formula; space group; system; method; result
PbSiN2; I-42d; -; PBEsol; formation energy from the elements -0.42 eV per atom
AlCo3Nb2; Cmmm, #65; -; PBEsol+DMFT; "largest screened d-shell local moment in the paramagnetic phase 0.314 μB; largest instantaneous d-shell magnetic moment 1.738 μB; QP mass enhancement 1.435"
SnPb4Se5; C2/m, #12; -; GFN1-xTB (tight binding); B0 98 GPa
two-layer pseudowollastonite (CaSiO3); -; -1% isotropic strain within the (001) plane; r2SCAN; "ΔE vs. the undeformed cell 1.011 meV atom⁻¹; mean in-plane stress (negative in compression) -1.241 GPa"